At the DFT-LDA level, Ga4AlSb4As (I-4m2) shows a shear modulus (Hill average) of 35.31 GPa, a Young's modulus (Hill average) of 88.22 GPa, an elastic constant C11 of 112.3 GPa, an elastic constant C12 of 21.72 GPa and an elastic constant C13 of 42.22 GPa.

At the DFT (PBEsol) level, Mn₃SnGe₂ (manganese tin germanide) (P6/mmm) (remark: without LO-TO splitting) shows a highest zone-center phonon of 317 cm⁻¹.